Computed values

With LDA, we obtain for Pb2In2Se5 [P-3m1] a lowest optical phonon at the zone centre (negative if imaginary) of 32.61 cm⁻¹.
With GFN1-xTB (tight binding), we obtain for wurtzite SiGe [P6_3mc] (biaxially strained by +2.4% in the (11-20) plane, cell otherwise fixed) a lowest optical phonon at the zone centre (negative if imaginary) of 67.72 cm⁻¹.